Simulation summary

Formula  System  Functional  Remark  Lower bound on log10(r_uptake on Mo(110) / r_uptake on SiO2) at 250 °C  Upper limit of log10 of the uptake rate on Mo(110) over that on SiO2 at 250 °C
pristine Mo(110) compared to a-SiO2 with a surface OH density of 4.1 per nm²  initial uptake of MoCl5 after the inhibitor butanoic acid (100 Pa; a full layer wherever it stays), p_precursor = 10 Pa  transition-state theory on r2SCAN+rVV10 (no better than guessing on published processes)  this method missed its lab check on sticking probabilities; first steps on ideal surfaces, not a film's selectivity; one patch of a glass that a learned potential made; the limits are for a further step that takes 1 s or no time; the slab has a lower form; this approach missed its lab check on selectivity; uptake on SiO2 is rough  10.4  19.9